DFT results

Task: estimate the RPBE//r2SCAN+rVV10 result for the reaction Al* + 3 HCl(g) + TMEDA(g) → Al vacancy holding 3 H + AlCl3(TMEDA)(g) (TMEDA = tetramethylethylenediamine) at a top Al atom (originally bonded to 3 O) on pristine amorphous Al2O3 surface (A = 1.11 nm² per surface cell) (remark: not checked against measurements; one patch of a glass that a learned potential made).
Answer: overall reaction energy per removed atom -2.68 eV

Q: What does harmonic transition-state theory on rev-vdW-DF2 give for the reaction Al(CH3CH(CH3)O)I2* → Al(CH3CH(CH3)O)I* + I* on Al-terminated Al3Ti(110) (remark: this method missed its lab check on barriers)?
A: The base-10 logarithm of the forward reaction rate constant in s⁻¹ at 200 °C is 11.1, the base-10 logarithm of the forward reaction rate constant in s⁻¹ at 300 °C is 11.3, the base-10 logarithm of the forward reaction rate constant in s⁻¹ at 400 °C is 11.5, the log10 of the reverse reaction rate per site in s⁻¹ at unit coverages and 300 °C is 12.6 and the log10 of the reaction probability per incident gas molecule at 300 °C is 0.0.

Q: What does r2SCAN+rVV10 give for the reaction Mo(cht)(CO)3 → Mo(cht)(CO)2* + CO (Mo(cht)(CO)3 = tricarbonyl(cycloheptatriene)molybdenum) on Cu2O(100) with 5.6×10¹⁴ cm⁻² bridging OH (copper native oxide model) (slab cell with a surface area of 1.43 nm²) (remark: this method missed its lab check on barriers)?
A: The activation barrier from the adsorbed state is 1.32 eV and the ΔE‡ relative to the separated reactants is 0.35 eV.

Q: What does DFT-PBEsol give for YZnAl in No. 194 (relaxed using the r2SCAN functional)?
A: The G/A (ballistic) across (0001) is 0.429 ×10¹⁵ S/m², the G/A (ballistic) across (10-10) is 0.507 ×10¹⁵ S/m², the G/A (ballistic) across (11-20) is 0.530 ×10¹⁵ S/m² and the G/A (ballistic) across (10-11) is 0.520 ×10¹⁵ S/m².

Task: estimate the r2SCAN + Boltzmann transport with a constant mean free path result for TiP-type hafnium phosphide in No. 194 (relaxed using the r2SCAN functional) (remark: not checked against measurements).
Answer: orbital magnetoresistance with the field perpendicular to the current (three-axis average, field × mean free path = 100 T nm) 4.1 %, orbital magnetoresistance with the field perpendicular to the current (three-axis average, field × mean free path = 1000 T nm) 100 %, three-axis-averaged longitudinal orbital magnetoresistance at Bλ = 100 T·nm 2.3 % and three-axis-averaged longitudinal orbital magnetoresistance at Bλ = 1000 T·nm 37 %

Q: What does DFT-r2SCAN give for O at the coincidence interface of Cu(111) with O-terminated α-quartz SiO2(0001) (substituting on the most open Cu site, one solute atom per 0.66 nm², matched at 4:1 surface cells, rotated by 0°, SiO2 strained by 2.8% and 2.8%) (remark: not checked against measurements; an idealized interface, with no sites tried inside the SiO2; the solute relaxes over 1 Å off that site)?
A: The impurity segregation energy, bulk Cu interstitial site as zero (negative = exothermic segregation) is 0.44 eV.

Q: What does DFT (LDA) give for monoclinic (P21/c) Hf0.5Zr0.5O2 with Ga on 9.38% of the cation sites and V on 9.38% of the cation sites (stress-free, one quasi-random Hf13Zr13Ga3V3O64 cell) (remark: not checked against measurements)?
A: The orientationally averaged ε_∞ is 5.46.

Q: What does ωB97X-D3(BJ) give for gaseous Rh(hfac)(CO) (name: carbonyl(hexafluoroacetylacetonato)rhodium)?
A: The shortest center-to-ligand Rh-O distance is 1.993 angstrom, the longest centre–ligand distance r_max(Rh–O) is 2.007 angstrom, the centre-to-ligand Rh–C distance is 1.861 angstrom, the min ∠C-Rh-O is 90 degrees, the max. bond angle C-Rh-O is 178 degrees and the O–Rh–O angle is 93 degrees.